Calculations on TlAgMgCdSe<sub>4</sub> (space group P-42c, #112) with hybrid DFT (HSE06) yield a theoretical smallest direct band-gap energy E<sub>g</sub>,dir of 0.84 eV and a theoretical band gap including spin-orbit coupling of 0.75 eV.
Calculations on SnAs (space group Pbam, #55) with r²SCAN+rVV10 yield a bulk elastic modulus of 17 GPa.
With r²SCAN+rVV10, we obtain for Na<sub>3</sub>AlTe<sub>3</sub> (space group P2<sub>1</sub>/c, #14) a donor level depth E<sub>C</sub> − E<sub>D</sub> (hydrogenic model) of 161.75 meV, a donor Bohr radius of 4.9 Å and a total (electronic + ionic) dielectric constant ε<sub>0</sub> for screening of a point charge of 9.9.
Calculations on the (001) surface of Ca<sub>2</sub>NiAu (space group P-1, #2) (NM calculation) with DFT (r2SCAN) yield a γ<sub>surf</sub> of 0.54 J/m².
Calculations on the (011) surface of MgPd<sub>8</sub>Sb<sub>2</sub> (space group Immm, #71) with DFT (r2SCAN) yield a γ<sub>surf</sub> of 1.24 J/m².
Calculations on BeCN2 (space group Cmc21) with hybrid DFT (HSE06) yield a theoretical electronic band gap of 1.98 eV.
Calculations on interstitial H in Cu3PSeS3 (space group Pmn21) with the study of a defect (r²SCAN+rVV10, against HSE06's band edges) yield a defect formation energy for a midgap Fermi level, minimized over the allowed atomic chemical potentials of 1.74 eV and a H⁺ interstitial formation energy at the valence band edge of 1.06 eV.
Calculations on Fe<sub>6</sub>Co<sub>3</sub>Pd (space group P4/mmm, #123) with DFT (r2SCAN) (remark: the magnetic order is undecided) yield a net magnetization of 0.00 Bohr magnetons per atom.
With DFT (r2SCAN), we obtain for HgAl<sub>2</sub>O<sub>4</sub> (space group Fd-3m, #227) a heat of formation of -2.39 eV per atom.
Calculations on Sr<sub>3</sub>Lu<sub>2</sub>Si<sub>3</sub>O<sub>12</sub> (space group Ia-3d, #230) with r²SCAN+rVV10 yield a heat of formation of -3.48 eV per atom.
With DFT (r2SCAN), we obtain for Rb<sub>2</sub>Zn<sub>2</sub>HfS<sub>5</sub> (space group Cmcm, #63) a net magnetization of 0.00 Bohr magnetons per atom.
Calculations on Ti<sub>6</sub>C<sub>2</sub>N (space group P4<sub>2</sub>/mnm, #136) with hybrid DFT (HSE06) yield a theoretical electronic band gap of 0.00 eV.
With DFT (r2SCAN), we obtain for the (110) surface of Hf<sub>3</sub>NiPt<sub>2</sub> (space group Cmcm, #63) (NM calculation) a γ<sub>surf</sub> of 2.13 J/m².
Calculations on Li3SbO4 (space group I-43m) with DFT (r2SCAN) yield a net magnetization of 0.00 Bohr magnetons per atom.
Calculations on Y4Sb3O (space group C2/m) with DFT (r2SCAN) yield an average volume per atom of 26.1 Å³ per atom.
With DFT (r2SCAN), we obtain for the (210) surface of SmNiSn (space group Pnma, #62) (NM calculation) a γ<sub>surf</sub> of 1.21 J/m².
Calculations on a neutral vanadium vacancy in Al<sub>2</sub>VO<sub>4</sub> (space group P4<sub>1</sub>22, #91) (V-rich) with DFT (r2SCAN) yield a defect formation enthalpy ΔH<sub>f</sub> of 0.73 eV.
With r²SCANh, we obtain for Mg<sub>6</sub>NiFeO<sub>8</sub> (space group I4/mmm, #139) a volumetric mass density of 4.34 g/cm^3 and a decomposition energy ΔE<sub>d</sub> (compound minus competing phases) of 22 meV atom⁻¹.
Calculations on La29As24Te4Se3 (space group C2/m) with r²SCAN+rVV10 yield an ECS flatness of 1.06, an area-averaged γ of the equilibrium crystal shape (ECS) of 0.75 J/m², an energy of formation for a particle 5 nanometres in size of -1.657 eV per atom and a Wulff shape sphericity Ψ of 0.81.
With r²SCAN+rVV10, we obtain for the (110) surface of Na2SrTeI2 (space group Ibam) (against: InP) an ionisation potential from a semi-local functional of 4.98 eV and a semilocal electron affinity χ = E<sub>vac</sub> − E<sub>C</sub> of 1.80 eV.
With r²SCAN+rVV10, we obtain for Al2Te2Se (space group Imm2) a volumetric mass density of 4.32 g/cm^3, a decomposition energy ΔE<sub>d</sub> (compound minus competing phases) of 23 meV atom⁻¹ and a cohesive energy of 3.70 eV per atom.
Calculations on SrPtO3 (space group Pnma) with DFT (r2SCAN) yield an average volume per atom of 13.9 Å³ per atom.
With DFT (r2SCAN), we obtain for CsSc<sub>4</sub>FeOsTe<sub>2</sub> (space group Pmm2, #25) a volumetric mass density of 5.58 g/cm^3, a decomposition energy ΔE<sub>d</sub> (compound minus competing phases) of 31 meV atom⁻¹, a cohesive energy of 4.60 eV per atom and a total density of states (TDOS) at E<sub>F</sub> of 0.23 per eV per atom.
Calculations on In32GeBi30Te (space group Pmm2) with r²SCAN+rVV10 yield a bulk elastic modulus of 35 GPa.